Calculated properties

r²SCAN run on Sc5Mg2Pd2Pt [P4/mbm] finished: mean Bader charge (Sc) = 1.40 e, mean Bader charge (Mg) = 0.63 e, mean Bader charge (Pd) = -2.76 e, mean Bader charge (Pt) = -2.76 e
r²SCAN run on Nb9Pt4Ge [I4/mcm] finished: mean Bader charge (Nb) = 0.77 e, mean Bader charge (Pt) = -1.46 e, mean Bader charge (Ge) = -1.15 e
r²SCAN run on SrTb2O4 [Pnma] finished: mean Bader charge (Sr) = 1.57 e, mean Bader charge (Tb) = 2.13 e, mean Bader charge (O) = -1.46 e
r2SCAN+rVV10 run on Mn3Se2S4 [P3m1] finished: mean Bader charge (Mn) = 1.28 e, mean Bader charge (Se) = -0.51 e, mean Bader charge (S) = -0.70 e